First-principles data

We ran scalar-relativistic ωB97M-V on an isolated pair of neutral B and Ga atoms (lowest electronic state found, relative to the separate atoms) (remark: not checked against measurements) and found that its interaction energy (0.35 Å apart) is 886.3 eV, its interaction energy (0.4 Å apart) is 642.5 eV, its interaction energy (0.45 Å apart) is 470.5 eV, its interaction energy (0.5 Å apart) is 344.8 eV, its interaction energy (0.6 Å apart) is 188.9 eV and its interaction energy (0.7 Å apart) is 109.8 eV.

We ran scalar-relativistic CCSD(T) on the He–Hf pair (neutral atoms, isolated) (lowest electronic state found, relative to the separate atoms) (remark: not checked against measurements; lacks spin-orbit coupling, which matters here) and found that its interaction energy (2 Å apart) is 0.534 eV, its interaction energy (2.2 Å apart) is 0.401 eV, its interaction energy (2.4 Å apart) is 0.317 eV, its interaction energy (2.6 Å apart) is 0.252 eV, its interaction energy (2.8 Å apart) is 0.169 eV and its interaction energy (3 Å apart) is 0.109 eV.